We ran transition-state theory on ωB97M-V//r²SCAN+rVV10 with a CCSD(T) cluster correction on the reaction Si3H8(g) + H* → Si2H5* + SiH4(g) (exchange with a surface group; the molecule's Si atom gives one of its own H atoms to the leaving group, and takes the surface's) at a surface Si atom at a step's edge on hydrogen-covered silicon (001)-2×1 surface containing nonrebonded SB steps (surface cell area 4.73 nm²) (remark: not checked against measurements) and found that its log10 of the rate constant of crossing the barrier in s⁻¹ (from the adsorbed state, 800 °C) is 4.1 and its log10 of the rate constant of crossing the barrier in s⁻¹ (from the adsorbed state, 1000 °C) is 5.4.
When Al(N(CH₃)₂)I2 fragment on the aluminum-terminated Al₃Ti(110) surface is calculated with RPBE//rev-vdW-DF2 (remark: the same calculation in rev-vdW-DF2 missed its lab check on binding energies), the harmonic free energy of adsorption at 10 Pa (200 °C) is 0.13 eV, the harmonic free energy of adsorption at 10 Pa (300 °C) is 0.43 eV and the harmonic free energy of adsorption at 10 Pa (400 °C) is 0.72 eV.